DFT results

compound & symmetry & case & experiment & method & remark & calculated band gap [eV] \\
\hline
yttrium scandate & R3c, No. 161 & - & YScO3 (phase not stated): band gap 5.8 eV (film, co-sputtered on Ge) & DFT-HSE06 & - & 6.32 \\
VCr3B3C & Amm2 & -1.6% biaxial strain in the (001) plane & - & DFT-PBEsol & - & 0.00 \\
InGa3Se2S2 & P3m1 & at 4.5 GPa & - & PBEsol+D3(BJ) & - & 0.87 \\
NaKNiF$_{4}$ & I4mm, No. 107 & (001) in-plane biaxial strain of +2.4%, no out-of-plane cell relaxation & - & DFT-PBEsol & - & 0.56 \\
Li$_{3}$GeC$_{2}$ & Imm2, No. 44 & - & - & HSE06@PBE & - & 1.62 \\
HfZr$_{2}$Ta$_{5}$Si$_{4}$ & Cmm2, No. 35 & - & - & revTPSS & - & 0.00 \\
1T-SnSe2 & P-3m1 & - & band gap 1.02 eV & r2SCAN+rVV10 & - & 0.90 \\
ε-FeSi & P213 & at 8 GPa & FeSi (P213) at ambient pressure: band gap 0.04 eV (approximate, correlated semiconductor, low-temperature gap) & GW (G0W0@PBE) & doubtful: the step to a band edge, which was taken from another method's bands, may not hold here & 0.20 \\